DFT results

MoF5 surface species on tetragonal MoSi2(110) with Mo and Si in the outermost layer / detailed balance with unit sticking on RPBE//rev-vdW-DF2 (remark: the same calculation in rev-vdW-DF2 missed its lab check on binding energies) / log10 of the desorption rate constant in s⁻¹ at 200 °C -3.1 / log10 of the desorption rate constant in s⁻¹ at 300 °C 0.6 / log10 of the desorption rate constant in s⁻¹ at 400 °C 3.3
IrCp(CO)2 adsorbed on Ir(211) / detailed balance with unit sticking on r²SCAN+rVV10//rev-vdW-DF2 (remark: the same calculation in rev-vdW-DF2 missed its lab check on binding energies; a pose with a barely broken bond is lower; some starts fell apart, so it may be short-lived) / log10 of the desorption rate constant in s⁻¹ at 200 °C -39.6 / log10 of the desorption rate constant in s⁻¹ at 300 °C -29.3 / log10 of the desorption rate constant in s⁻¹ at 400 °C -22.2
Mo/N-terminated β-Mo2N(001) with adsorbed CH3OH / detailed balance with unit sticking on r²SCAN+rVV10//rev-vdW-DF2 (remark: the same calculation in rev-vdW-DF2 missed its lab check on binding energies) / log10 of the desorption rate constant in s⁻¹ at 200 °C 5.2 / log10 of the desorption rate constant in s⁻¹ at 300 °C 7.1 / log10 of the desorption rate constant in s⁻¹ at 400 °C 8.3
AlCl3/Mo(110) / detailed balance with unit sticking on r²SCAN+rVV10//rev-vdW-DF2 (remark: the same calculation in rev-vdW-DF2 missed its lab check on binding energies; some starts fell apart, so it may be short-lived) / log10 of the desorption rate constant in s⁻¹ at 200 °C -12.1 / log10 of the desorption rate constant in s⁻¹ at 300 °C -7.2 / log10 of the desorption rate constant in s⁻¹ at 400 °C -3.8
Ru(C6H6)(chd) adsorbed on Ru(10-11), chd: 1,3-cyclohexadiene / detailed balance with unit sticking on r²SCAN+rVV10//rev-vdW-DF2 (remark: the same calculation in rev-vdW-DF2 missed its lab check on binding energies) / log10 of the desorption rate constant in s⁻¹ at 200 °C -6.7 / log10 of the desorption rate constant in s⁻¹ at 300 °C -2.4 / log10 of the desorption rate constant in s⁻¹ at 400 °C 0.6
chd adsorbed on Si-terminated C54-TiSi2(111), chd: 1,3-cyclohexadiene / detailed balance with unit sticking on r²SCAN+rVV10//rev-vdW-DF2 (remark: the same calculation in rev-vdW-DF2 missed its lab check on binding energies) / log10 of the desorption rate constant in s⁻¹ at 200 °C 9.3 / log10 of the desorption rate constant in s⁻¹ at 300 °C 10.8 / log10 of the desorption rate constant in s⁻¹ at 400 °C 11.9
MoOI adsorbed on the (110) facet of Mo3Si with Si as the terminating layer / detailed balance with unit sticking on r²SCAN+rVV10//rev-vdW-DF2 (remark: the same calculation in rev-vdW-DF2 missed its lab check on binding energies) / log10 of the desorption rate constant in s⁻¹ at 200 °C -37.6 / log10 of the desorption rate constant in s⁻¹ at 300 °C -27.8 / log10 of the desorption rate constant in s⁻¹ at 400 °C -20.9
N(CH3)3 adsorbed on the Al/Rh-terminated RhAl(110) surface / detailed balance with unit sticking on rev-vdW-DF2 (remark: this method missed its lab check on binding energies) / log10 of the desorption rate constant in s⁻¹ at 200 °C 6.7 / log10 of the desorption rate constant in s⁻¹ at 300 °C 8.4 / log10 of the desorption rate constant in s⁻¹ at 400 °C 9.5
CH3C(O)CHCCH2 on (010)-oriented ScSi with a mixed Sc/Si terminating layer (crystal axes chosen so that c < a < b) / detailed balance with unit sticking on optB88-vdW//rev-vdW-DF2 (remark: the same calculation in rev-vdW-DF2 missed its lab check on binding energies; the program warned about an electronic state) / log10 of the desorption rate constant in s⁻¹ at 200 °C -21.2 / log10 of the desorption rate constant in s⁻¹ at 300 °C -14.2 / log10 of the desorption rate constant in s⁻¹ at 400 °C -9.3
HF adsorbed on the (100) facet of RuAl with Al as the terminating layer / detailed balance with unit sticking on r²SCAN+rVV10//rev-vdW-DF2 (remark: the same calculation in rev-vdW-DF2 missed its lab check on binding energies; some starts fell apart, so it may be short-lived) / log10 of the desorption rate constant in s⁻¹ at 200 °C 10.7 / log10 of the desorption rate constant in s⁻¹ at 300 °C 11.2 / log10 of the desorption rate constant in s⁻¹ at 400 °C 11.6
CH4 adsorbed on Al/Ir-terminated IrAl(110) / detailed balance with unit sticking on optB88-vdW//rev-vdW-DF2 (remark: the same calculation in rev-vdW-DF2 missed its lab check on binding energies) / log10 of the desorption rate constant in s⁻¹ at 200 °C 11.2 / log10 of the desorption rate constant in s⁻¹ at 300 °C 11.3 / log10 of the desorption rate constant in s⁻¹ at 400 °C 11.4
Al(CH3CH(CH2)CH3)2(Me-amd) adsorbed on Al-terminated θ-CuAl2(001), Me-amd: N,N'-dimethylacetamidinate / detailed balance with unit sticking on r²SCAN+rVV10//rev-vdW-DF2 (remark: the same calculation in rev-vdW-DF2 missed its lab check on binding energies) / log10 of the desorption rate constant in s⁻¹ at 200 °C 0.1 / log10 of the desorption rate constant in s⁻¹ at 300 °C 3.9 / log10 of the desorption rate constant in s⁻¹ at 400 °C 6.6
cyclo[CH2CH2CH2CHCH] adsorbed on Si-terminated TaSi2(10-12) / detailed balance with unit sticking on optB88-vdW//rev-vdW-DF2 (remark: the same calculation in rev-vdW-DF2 missed its lab check on binding energies) / log10 of the desorption rate constant in s⁻¹ at 200 °C 7.7 / log10 of the desorption rate constant in s⁻¹ at 300 °C 9.4 / log10 of the desorption rate constant in s⁻¹ at 400 °C 10.7
HN(CH3)2/Cu(111) / detailed balance with unit sticking on rev-vdW-DF2 (remark: this method missed its lab check on binding energies) / log10 of the desorption rate constant in s⁻¹ at 200 °C 8.3 / log10 of the desorption rate constant in s⁻¹ at 300 °C 9.7 / log10 of the desorption rate constant in s⁻¹ at 400 °C 10.7
SiH2F2 adsorbate on Ru/Si-terminated RuSi(110) in the CsCl structure / detailed balance with unit sticking on r²SCAN+rVV10//rev-vdW-DF2 (remark: the same calculation in rev-vdW-DF2 missed its lab check on binding energies; some starts fell apart, so it may be short-lived) / log10 of the desorption rate constant in s⁻¹ at 200 °C -3.0 / log10 of the desorption rate constant in s⁻¹ at 300 °C 0.4 / log10 of the desorption rate constant in s⁻¹ at 400 °C 2.8
HCN/TiSi(210) (Si termination, lattice parameters b < c < a) / detailed balance with unit sticking on optB88-vdW//rev-vdW-DF2 (remark: the same calculation in rev-vdW-DF2 missed its lab check on binding energies) / log10 of the desorption rate constant in s⁻¹ at 200 °C -0.8 / log10 of the desorption rate constant in s⁻¹ at 300 °C 2.3 / log10 of the desorption rate constant in s⁻¹ at 400 °C 4.5